Within DFT-HSE06, La8Bi7IO32 (P1) is found to have a total magnetic moment per atom of 0.0 Bohr magnetons per atom. RhCo2W (#63) was studied in DFT-r2SCAN, where its heat of formation equals 0.0 eV atom⁻¹. LaAcGaN3 (C2/c) was studied in r2SCAN+rVV10, where its incompressibility equals 132 GPa. Sc4Zr2SiN8 (C2/m) was studied in DFT-r2SCAN, where its heat of formation equals -1.7 eV atom⁻¹. Ta5Se11 (#63) was studied in r2SCAN+rVV10, where its heat of formation equals -0.9 eV atom⁻¹. The (110) face of monoclinic BaCO3 (#11) was studied in DFT-r2SCAN, where its E_surf equals 0.4 J m-2. Pt6TiMg (#225) was studied in DFT-r2SCAN, where its total magnetic moment per atom equals 0.0 Bohr magnetons per atom. The (-121) surface of Lu8Hf6O23 (P1) was studied in DFT-r2SCAN, where its E_surf equals 1.2 J m-2. Al2MgCaSi2N6 (#7) was studied in DFT-r2SCAN, where its crystallographic density Dx equals 3.21 g/cm^3, its E_hull (compound itself excluded from the hull) equals 24 meV per atom and its crystal binding energy relative to isolated atoms equals 5.55 eV atom⁻¹. NbSc2Ba5O9Br2 (#99) was studied in r2SCAN+rVV10, where its incompressibility equals 74 GPa. ZrHfScLiS6 (#5) was studied in r2SCAN+rVV10, where its total magnetic moment per atom equals 0.0 Bohr magnetons per atom. Ir4ScLiSi4 (#123) was studied in DFT-PBEsol, where its crystallographic density Dx equals 9.96 g/cm^3, its E_hull (compound itself excluded from the hull) equals 51 meV per atom and its density of states at the Fermi level equals 0.35 per eV per atom. Within DFT-HSE06, Zn4MgS5 (#31) is found to have a computed band gap of 3.4 eV. Y2NiRhAs2 (Pmc21) was studied in DFT-r2SCAN, where its crystallographic density Dx equals 7.51 g/cm^3, its crystal binding energy relative to isolated atoms equals 5.17 eV atom⁻¹ and its density of states at the Fermi level equals 0.392 per eV per atom. MoBe3N4 (#31) was studied in r2SCANh, where its total magnetic moment per atom equals 0.0 Bohr magnetons per atom. Within DFT-r2SCAN, the (120) face of Mg6GeO8 (#63) is found to have an E_surf of 1.0 J m-2.